Computed values

ordered HgSe₀.₅Te₀.₅ [R3m, no. 160] by DFT (PBEsol) -> lattice constant a 4.474 Å, lattice constant c 21.90 Å, density 7.974 g/cm³, mean distance to the nearest neighbour 2.695 Å
ordered Ge₀.₂₅Si₀.₇₅ [Pmm2, no. 25] by DFT (PBEsol) -> lattice constant a 3.891 Å, lattice constant b 11.67 Å, lattice constant c 5.487 Å, density 3.136 g/cm³, mean distance to the nearest neighbour 2.367 Å, shortest distance from Si to its first shell of neighbours 2.351 Å
Lu₂FeCoC₂ [Pmmm, no. 47] by DFT (PBEsol) -> lattice constant a 3.541 Å, lattice constant b 3.603 Å, lattice constant c 6.499 Å, density 9.788 g/cm³, mean distance to the nearest neighbour 1.993 Å, shortest distance from Fe to its first shell of neighbours 1.802 Å
AlB₃N₄ [Imm2, no. 44] by PBE+D3(BJ) -> lattice constant a 2.638 Å, lattice constant c 4.705 Å, density 2.330 g/cm³, mean distance to the nearest neighbour 1.499 Å, shortest distance from N to its first shell of neighbours 1.366 Å, longest distance from N to its first shell of neighbours 1.569 Å
cubic perovskite KMnF₃, AFM stacking of FM (001) layers by DFT (PBEsol) -> lattice constant a 4.170 Å, density 3.459 g/cm³, mean distance to the nearest neighbour 2.256 Å [lab value: KMnF3 (perovskite, Pm-3m): a = 4.19 Å (298 K, cubic or pseudocubic cell), density = 3.42 g/cm³]
WMoS₂Se₂ [P3̄m1, no. 164] by PBE+D3(BJ) -> lattice constant a 3.214 Å, lattice constant c 24.89 Å, density 7.484 g/cm³, mean distance to the nearest neighbour 2.448 Å
low cristobalite (SiO₂), uniaxial [001] strain of -0.5% by DFT (PBE) -> lattice constant a 5.091 Å, lattice constant c 7.075 Å, density 2.176 g/cm³, mean distance to the nearest neighbour 1.625 Å, shortest distance from O to its first shell of neighbours 1.625 Å, longest distance from O to its first shell of neighbours 1.625 Å [lab value: unstrained SiO2 (cristobalite, P41212): density = 2.26 g/cm³ (X-ray density, phase in fly ash sintered at 1200 C, X-ray diffraction); unstrained SiO2 (α-cristobalite, P41212): a = 4.978, c = 6.948 Å]
CaPbF₄ [R3̄m, no. 166] by DFT (PBEsol) -> lattice constant a 4.011 Å, lattice constant c 19.63 Å, density 5.888 g/cm³, mean distance to the nearest neighbour 2.387 Å, shortest distance from Ca to its first shell of neighbours 2.324 Å, longest distance from Ca to its first shell of neighbours 2.423 Å